1. NbTe4I (C2/m): r2SCAN+D4 density-of-states mass of the electrons 2.33 mₑ, electrons' least distance to the next band, among the states near their edge 0.46 eV, electron mass in the lightest direction 0.55 mₑ, electron mass in the heaviest direction 8.49 mₑ, electrons' distance to the next band at their edge 1.11 eV, density-of-states mass of the holes 0.75 mₑ